First-principles data

hybrid DFT (HSE06) gives missing oxygen atom in amorphous Ga-Zn oxide with an Ga-to-Zn atomic ratio of 5:1 (average over 7 sites, each O site surrounded by 2 Ga + 1 Zn) (remark: a learned potential made the glass; probably too shallow; leaves out levels buried in the valence band) an occupied Kohn-Sham defect level with respect to the conduction band edge, charge 0 of -2.54 eV.

DFT (r2SCAN) gives missing oxygen atom in amorphous In-Ga oxide with an In-to-Ga atomic ratio of 2:1 (average over sites) (remark: a learned potential made the glass; probably too shallow; leaves out levels buried in the valence band, so may be too shallow; some of its traps are shallow in r2SCAN, and may ionise in a larger cell) an occupied Kohn-Sham defect level with respect to the conduction band edge, charge 0 of -0.50 eV.

hybrid DFT (HSE06) predicts that low-density a-InGaZnO4 containing one V_O, ρ = 5.24 g cm⁻³ (avg. of 3 O sites, NN = 1 In + 1 Ga + 1 Zn) (remark: a learned potential made the glass; probably too shallow; leaves out levels buried in the valence band) has an occupied Kohn-Sham defect level with respect to the conduction band edge, charge 0 of -1.55 eV.

HSE06 (relaxed in HSE06) gives the V_O+H complex in a-InGaO with In:Ga = 3:1 (average over sites) (remark: a learned potential made the glass; not checked against measurements; leaves out levels buried in the valence band, so may be too shallow; some of its traps are shallow in r2SCAN, and may ionise in a larger cell) an occupied Kohn-Sham defect level with respect to the conduction band edge, charge -1 of -0.68 eV.

hybrid DFT (HSE06) gives single hydrogen atom at an oxygen vacancy site in amorphous In-Ga-Zn oxide, cation ratio In:Ga:Zn = 1:3:6 (mean over the 8 sites having 1 Ga and 3 Zn as neighbours) (remark: a learned potential made the glass; not checked against measurements; leaves out levels buried in the valence band; some of its traps are shallow in r2SCAN, and may ionise in a larger cell) an occupied Kohn-Sham defect level with respect to the conduction band edge, charge -1 of -1.27 eV.

HISS predicts that O vacancy in amorphous In–Ga–Zn–O with a cation ratio In:Ga:Zn of 3:1:2 (average over sites) (remark: a learned potential made the glass; leaves out levels buried in the valence band, so may be too shallow; some of its traps are shallow in r2SCAN, and may ionise in a larger cell) has an occupied Kohn-Sham defect level with respect to the conduction band edge, charge 0 of -1.47 eV.

DFT (r2SCAN) gives one H trapped in an O vacancy in amorphous Ga2O3 (average over sites) (remark: a learned potential made the glass; not checked against measurements; leaves out levels buried in the valence band, so may be too shallow) an occupied Kohn-Sham defect level with respect to the conduction band edge, charge -1 of -1.24 eV.

hybrid DFT (HSE06) gives O vacancy in amorphous In–Ga–Zn–O with a cation ratio In:Ga:Zn of 3:2:1 (average over sites) (remark: a learned potential made the glass; probably too shallow; leaves out levels buried in the valence band, so may be too shallow; some of its traps are shallow in r2SCAN, and may ionise in a larger cell) an occupied Kohn-Sham defect level with respect to the conduction band edge, charge 0 of -1.08 eV.

hybrid DFT (HSE06) gives missing oxygen atom in amorphous In-Ga oxide with an In-to-Ga atomic ratio of 1:5 (3 Ga in the first coordination shell of the O site, averaged over 16 sites) (remark: a learned potential made the glass; probably too shallow; leaves out levels buried in the valence band) an occupied Kohn-Sham defect level with respect to the conduction band edge, charge 0 of -2.08 eV.

DFT (r2SCAN) predicts that O vacancy in amorphous In–Ga–Zn–O with a cation ratio In:Ga:Zn of 2:3:1 (average over sites) (remark: a learned potential made the glass; probably too shallow; leaves out levels buried in the valence band, so may be too shallow; some of its traps are shallow in r2SCAN, and may ionise in a larger cell) has an occupied Kohn-Sham defect level with respect to the conduction band edge, charge 0 of -0.91 eV.

hybrid DFT (HSE06) gives an O vacancy in amorphous In-Ga-Zn oxide (In:Ga:Zn = 3:1:1) (mean over 3 sites with 2 In + 1 Ga around the O site) (remark: a learned potential made the glass; probably too shallow; leaves out levels buried in the valence band; some of its traps are shallow in r2SCAN, and may ionise in a larger cell) an occupied Kohn-Sham defect level with respect to the conduction band edge, charge 0 of -1.27 eV.

HSE06 (relaxed in HSE06) gives O vacancy in amorphous In–Ga–Zn–O with a cation ratio In:Ga:Zn of 4:1:1 (average over sites) (remark: a learned potential made the glass; probably too shallow; leaves out levels buried in the valence band, so may be too shallow; some of its traps are shallow in r2SCAN, and may ionise in a larger cell) an occupied Kohn-Sham defect level with respect to the conduction band edge, charge 0 of -1.13 eV.

hybrid DFT (HSE06) gives an O vacancy in amorphous In-Zn oxide (In:Zn = 1:1) (mean over 3 sites with 3 In + 1 Zn around the O site) (remark: a learned potential made the glass; probably too shallow; leaves out levels buried in the valence band; some of its traps are shallow in r2SCAN, and may ionise in a larger cell) an occupied Kohn-Sham defect level with respect to the conduction band edge, charge 0 of -0.95 eV.

HSE06 (relaxed in HSE06) gives interstitial H in amorphous In-Ga-O with an In/Ga atomic ratio of 1/2 (average over sites) (remark: a learned potential made the glass; not checked against measurements; leaves out levels buried in the valence band, so may be too shallow; some of its traps are shallow in r2SCAN, and may ionise in a larger cell) a filled Kohn-Sham defect level relative to the conduction band minimum (charge -1, as a hydroxyl beside two trapped electrons) of -1.36 eV.

HISS gives amorphous indium gallium zinc oxide (In:Ga:Zn = 10:1:1 in atomic ratio) with interstitial hydrogen (average over sites) (remark: a learned potential made the glass; not checked against measurements; leaves out levels buried in the valence band, so may be too shallow; some of its traps are shallow in r2SCAN, and may ionise in a larger cell) a filled Kohn-Sham defect level relative to the conduction band minimum (charge -1, as a hydroxyl beside two trapped electrons) of -0.99 eV.

hybrid DFT (HSE06) predicts that amorphous indium gallium zinc oxide (In:Ga:Zn = 5:1:3 in atomic ratio) with interstitial hydrogen (average over sites) (remark: a learned potential made the glass; not checked against measurements; leaves out levels buried in the valence band, so may be too shallow; some of its traps are shallow in r2SCAN, and may ionise in a larger cell) has a filled Kohn-Sham defect level relative to the conduction band minimum (charge -1, as a hydroxyl beside two trapped electrons) of -0.53 eV.

HSE06 (relaxed in HSE06) predicts that interstitial H in amorphous In-Ga-O with an In/Ga atomic ratio of 1/1 (average over sites) (remark: a learned potential made the glass; not checked against measurements; leaves out levels buried in the valence band, so may be too shallow; some of its traps are shallow in r2SCAN, and may ionise in a larger cell) has a filled Kohn-Sham defect level relative to the conduction band minimum (charge -1, as a hydroxyl beside two trapped electrons) of -1.17 eV.

hybrid DFT (HSE06) predicts that interstitial H in amorphous In-Zn-O with an In/Zn atomic ratio of 5/1 (average over sites) (remark: a learned potential made the glass; not checked against measurements; leaves out levels buried in the valence band, so may be too shallow; some of its traps are shallow in r2SCAN, and may ionise in a larger cell) has a filled Kohn-Sham defect level relative to the conduction band minimum (charge -1, as a hydroxyl beside two trapped electrons) of -0.49 eV.

HSE06 (relaxed in HSE06) gives single hydrogen atom at an oxygen vacancy site in amorphous In-Ga-Zn oxide, cation ratio In:Ga:Zn = 4:2:3 (average over sites) (remark: a learned potential made the glass; not checked against measurements; leaves out levels buried in the valence band, so may be too shallow; some of its traps are shallow in r2SCAN, and may ionise in a larger cell) an occupied Kohn-Sham defect level with respect to the conduction band edge, charge -1 of -0.86 eV.

HSE06 (relaxed in HSE06) gives an O vacancy holding one H in amorphous In-Zn oxide (In:Zn = 1:2) (mean over sites) (remark: a learned potential made the glass; not checked against measurements; leaves out levels buried in the valence band, so may be too shallow; some of its traps are shallow in r2SCAN, and may ionise in a larger cell) an occupied Kohn-Sham defect level with respect to the conduction band edge, charge -1 of -0.49 eV.

DFT (r2SCAN) gives an O vacancy holding one H in amorphous Ga-Zn oxide (Ga:Zn = 1:1) (mean over sites) (remark: a learned potential made the glass; not checked against measurements; leaves out levels buried in the valence band, so may be too shallow; some of its traps are shallow in r2SCAN, and may ionise in a larger cell) an occupied Kohn-Sham defect level with respect to the conduction band edge, charge -1 of -0.84 eV.

DD-PBE0 predicts that interstitial H in amorphous In-Zn-O with an In/Zn atomic ratio of 1/3 (average over sites) (remark: a learned potential made the glass; not checked against measurements; leaves out levels buried in the valence band, so may be too shallow; some of its traps are shallow in r2SCAN, and may ionise in a larger cell) has a filled Kohn-Sham defect level relative to the conduction band minimum (charge -1, as a hydroxyl beside two trapped electrons) of -1.03 eV.

hybrid DFT (HSE06) gives missing oxygen atom in amorphous Ga-Zn oxide with an Ga-to-Zn atomic ratio of 2:1 (3 Ga in the first coordination shell of the O site, averaged over 10 sites) (remark: a learned potential made the glass; probably too shallow; leaves out levels buried in the valence band) an occupied Kohn-Sham defect level with respect to the conduction band edge, charge 0 of -2.32 eV.

HSE06 (relaxed in HSE06) predicts that single hydrogen atom at an oxygen vacancy site in amorphous In-Ga-Zn oxide, cation ratio In:Ga:Zn = 1:1:2 (average over sites) (remark: a learned potential made the glass; not checked against measurements; leaves out levels buried in the valence band, so may be too shallow; some of its traps are shallow in r2SCAN, and may ionise in a larger cell) has an occupied Kohn-Sham defect level with respect to the conduction band edge, charge -1 of -0.98 eV.

hybrid DFT (HSE06) predicts that single hydrogen atom at an oxygen vacancy site in amorphous In-Ga-Zn oxide, cation ratio In:Ga:Zn = 1:3:2 (mean over 3 sites with 2 In + 1 Ga + 1 Zn around the site) (remark: a learned potential made the glass; not checked against measurements; leaves out levels buried in the valence band; some of its traps are shallow in r2SCAN, and may ionise in a larger cell) has an occupied Kohn-Sham defect level with respect to the conduction band edge, charge -1 of -0.99 eV.

HSE06 (relaxed in HSE06) gives single hydrogen atom at an oxygen vacancy site in amorphous In-Ga-Zn oxide, cation ratio In:Ga:Zn = 2:1:1 (average over sites) (remark: a learned potential made the glass; not checked against measurements; leaves out levels buried in the valence band, so may be too shallow; some of its traps are shallow in r2SCAN, and may ionise in a larger cell) an occupied Kohn-Sham defect level with respect to the conduction band edge, charge -1 of -0.83 eV.

hybrid DFT (HSE06) gives single hydrogen atom at an oxygen vacancy site in amorphous In-Ga-Zn oxide, cation ratio In:Ga:Zn = 1:2:1 (mean over the 7 sites having 1 In and 2 Ga as neighbours) (remark: a learned potential made the glass; not checked against measurements; leaves out levels buried in the valence band; some of its traps are shallow in r2SCAN, and may ionise in a larger cell) an occupied Kohn-Sham defect level with respect to the conduction band edge, charge -1 of -1.31 eV.

DD-PBE0 predicts that interstitial H in amorphous Ga-Zn oxide (Ga:Zn = 1:5) (mean over sites) (remark: a learned potential made the glass; not checked against measurements; leaves out levels buried in the valence band, so may be too shallow; some of its traps are shallow in r2SCAN, and may ionise in a larger cell) has a filled Kohn-Sham defect level relative to the conduction band minimum (charge -1, as a hydroxyl beside two trapped electrons) of -1.97 eV.